DFT results

* rhombohedral Y5Tl2B8 [R-3m]: r2SCAN+rVV10 shear modulus 87 GPa, elastic modulus (E) 212 GPa
* Sc2SnSe4 [Pnma]: r2SCAN+rVV10 heat of formation -1.5 eV atom⁻¹
* GdAg4Ir3(SO4)8 [C2/m]: HSEsol (remark: the magnetic order is undecided) maximum local moment m_max 6.83 μB, Js 0.13 T
* Ti4Tc4Si7 [I4/mmm], (301) surface: DFT-r2SCAN E_surf 2.0 J m-2
* orthorhombic Sr4PdSe3 [Cmcm]: r2SCAN+rVV10 volume per atom 30 Å3/atom
* BiIr2O6 [P-31m]: DFT-r2SCAN volume per atom 13 Å3/atom
* BaAl2O4 [P6322], N on O's site: the study of a defect (r2SCAN, against HSE06's band edges) defect formation energy (DFE) with EF at the center of the band gap, under defect-favoring growth conditions 2.14 eV
* cubic Hf2ReIr [Fm-3m]: DFT-r2SCAN heat of formation -0.8 eV atom⁻¹